Formula  Space group  Case  Theory  Remark  Result
alpha-Al2O3  R-3c  Mg on Al's site next to interstitial Cu, in its lowest form at each charge  r2SCAN meta-GGA  the supercell may bias an open shell's anisotropy; not checked against measurements  lowest diagonal component of the elastic dipole tensor in its principal axes, for charge state +1 and a Fermi level at the valence band edge (positive if it swells the crystal) 11.4 eV; elastic dipole P_mid (intermediate eigenvalue, positive for outward expansion of the crystal), charge +1, EF = VBM 15.8 eV; P_max(q = +1, EF = E_VBM), largest eigenvalue of the elastic dipole tensor (positive = expansion) 36.9 eV
CH3F(ads) → CH3(ads) + F(ads) on clean Si-terminated ZrSi2(021), axes c < a < b  -  -  RPBE//rev-vdW-DF2  not checked against measurements  ΔE of reaction with adsorbates at infinite separation -2.43 eV
bulk LaCl3  P63/m  etch reaction LaCl3(s) + 2 HCOOH(g) → LaCl(HCOO)2(g) + 2 HCl(g)  rev-vdW-DF2//r²SCAN+rVV10  only r2SCAN+rVV10 has a lab check's verdict  overall ΔE per removed atom 2.82 eV
amorphous Si3N4 terminated with 4.3 F atoms and 4.3 NH groups per nm²  -  etch step (*N)2SiF2 + H(g) → (*N)SiF2• + *NH (H• breaking the Si-N back bond, from the N side; once the site has reacted with 1 HF), cleaving the 1.74 Å bond of one Si at the site, initially bound to F (1.58, 1.58 Å) and N (1.72, 1.74 Å), 1.16 nm² slab cell  rev-vdW-DF2//r²SCAN+rVV10  not checked against measurements; one patch of a glass that a learned potential made; one site of one small amorphous model; the surface is metastable, as it has a lower form  initial-state adsorption energy Ead (negative for binding) -0.13 eV; reaction energy from separated reactants to product at the most favorable site found -0.60 eV
(001)-oriented polar orthorhombic Hf0.5Zr0.5O2 film (space group Pca2_1) between two short-circuited RuAl(110) electrodes  -  8 cation planes thick, ordered alloy, CsCl-type RuAl strained to fit the film, abrupt single-domain model, polarization counted from cubic fluorite, with 1/2 O added and 1/2 H added for each outermost cation at its top interface, polarized away from the top interface  PBEsol on r²SCAN+rVV10 geometries  the same calculation in HSE06 missed its lab check  electron barrier height for polarization directed away from the interface 1.38 eV; electron Schottky barrier height with polarization pointing toward the interface 1.47 eV; Schottky barrier for holes ΦBp (P away from the contact) 2.66 eV; Φp (P pointing toward the interface) 2.57 eV
H-terminated Ge(111) (one H per top Ge atom) with 4.8 H per nm² replaced by Cl  -  removal of one surface atom as GeCl(g), surface area of 1.25 nm² per cell  rev-vdW-DF2//r²SCAN+rVV10  not checked against measurements; an upper bound  ΔE_rem (minimum over sites found, any ligands supplied by the surface) 3.90 eV
interstitial O near the amorphous-SiO2-on-amorphous-InGaZnO4 interface (model 2)  -  in a-InGaZnO4, 4.0 Å from interface 2, bonded to 2 In + 1 Zn for q = +2 and 2 In + 1 Zn for q = -2  HSE06 hybrid DFT  one site in one model; the defect moves or rebonds away from this site  integrated spin density in charge state +2 2 μ_B; minimum bond length at the O atom (O–Zn bond), charge state +2 2.128 Å; partial charge of the oxygen atom from intrinsic atomic orbitals, charge state +2 -0.59 e; largest local magnetic moment by Hirshfeld analysis, on O, charge state +2 0.77 μ_B
bixbyite Dy2O3  -  lithium substituting for dysprosium (Li_{Dy}), site 8a, first coordination shell 6 × O, average site–O distance 2.28 Å  r²SCAN with HSE06 band edges + a polaron self-interaction correction  -  E_ZPL (electron capture, initial charge -1) 3.89 eV; lattice relaxation energy for electron capture by the -1 charge state 1.10 eV; average phonon energy for electron capture in charge state -1 47 meV; lower bound on the Huang–Rhys factor S for electron capture in charge state -1 23.6; classical barrier for nonradiative electron capture in the -1 charge state 1.78 eV; luminescence band width at 300 K for capture of an electron by the defect with charge -1 0.63 eV
amorphous Ga-Zn-O with Ga:Zn = 2:1  -  O atom (of a hydroxyl; neighbours Ga at 1.88 Å (which has 4 O), Ga at 1.93 Å (5 O); H at 0.973 Å; 0.97 Å from the defect) at interstitial H (charge +1; as a hydroxyl; nearest metals Ga at 2.5 Å, Ga at 2.6 Å, Ga at 2.7 Å, Zn at 2.9 Å and Ga at 2.9 Å), 1 eV broadening, energies calibrated against the measured ZnO peak  r²SCAN with half a core hole  such values missed their lab check; a learned potential made the glass; includes a lasting rearrangement of the glass  O K-edge XANES onset energy at σ = 0.25 Mb 534.89 eV; centroid energy of the O K-edge absorption spectrum between 528 and 548 eV 540.73 eV; oxygen K-edge absorption peak energy (1st of 2 peaks) 539.2 eV; E_peak (O K-edge XAS, 2nd of 2 peaks) 545.3 eV
Pd diffusion along the Cu(111)/N-terminated WC-type TaN(0001) coincidence interface  -  4:3 surface unit cells, twist angle 30°, in-plane strain in TaN of -0.6% and -0.6%  DFT (PBEsol)  the same calculation in r2SCAN missed its lab check; an idealized interface  energy of Pd in the substitutional position above its ground-state configuration there 0.00 eV; ΔE(Pd_Cu–V_Cu) vs. the lowest-energy Pd configuration there 0.49 eV
clean Mo(110)  -  band of the symmetric Mo-C stretch of CH3 bonded to three Mo (mixed with the rock of CH3 bonded to three Mo; one mode per cell) at the reacting site before the step Me* → CH2* + H* (earlier: Me is adsorbed alone), in-plane cell area of 1.1 nm²  r²SCAN+rVV10  such values missed their lab check in r2SCAN+rVV10  harm. freq. 402 cm^-1
amorphous In-Zn-O with In:Zn = 1:5  -  O atom (bonded to 1 In and 3 Zn; 3.09 Å from the defect) at two interstitial H from a split H2 (charge 0; as one H on metal and a hydroxyl; the metals nearest to either H are Zn at 1.7 Å, Zn at 1.7 Å, Zn at 2.3 Å, Zn at 2.4 Å and Zn at 2.6 Å)  HSE06 on r²SCAN geometries  such values missed their lab check; a learned potential made the glass  NQCC C_Q for ¹⁷O 4.62 MHz
second transition state in the aqueous cleavage of the Zn-O bond of Zn(OH)(H2O)2-OIn(OH)2(H2O) (a cluster model of an oxide of In, Ga, Zn or Sn, such as IGZO or ITO) by oxalic acid  -  3 further explicit waters, etchant at 1 mol/L, a path on which the metal first binds the new group; at this point: Zn-O forms  B3LYP-D4/C-PCM  -  absolute value of the imaginary frequency 61 cm^-1; d(Zn–O) of the forming bond 2.665 Å
planar-constrained hexagonal h-AlN with 16.7% of the cations replaced by Mg and 16.7% by Ti  -  epitaxially strained to the (0001) plane of the wurtzite phase at 0% biaxial strain, single Al32Mg8Ti8N48 SQS  r2SCAN meta-GGA  not checked against measurements  relative energy (wurtzite film = 0) 261.7 meV per formula unit
elementary step Si3H8* → SiH3SiH2* + SiH3* over the Si termination of NbSi2(10-12) in the presence of preadsorbed bromine (6.5 atoms/nm²)  -  in-plane cell area 1.53 nm²  harmonic transition-state theory on RPBE//rev-vdW-DF2  the surface itself rearranges; an adsorbed state may be short-lived; the layer rearranges into a higher form than its reference, and a lower one may exist; only an estimate, as no saddle converged; the reactant is unbound in this method, so this means little  log10(kf/s⁻¹) at 200 °C -27.4; log10(kf/s⁻¹) at 300 °C -21.1; log10(kf/s⁻¹) at 400 °C -16.6
Si DB backed by three Si atoms near the Si(001)/HfO2 interface  -  0.6 Å into the Si from interface 1, the upper (001) face of Si against HfO2, total charge -1, reaction: Si-H + H in a bond of the channel → bare Si + H2  r²SCAN + transition-state theory with a kT/h prefactor  one path at one site in one model; the products have a lower arrangement; the same calculation in HSE06 missed its lab check  log10 of the backward rate constant in s⁻¹, including ZPE correction, at 125 °C 5.5; log10 of the backward rate constant in s⁻¹, including ZPE correction, at 400 °C 8.8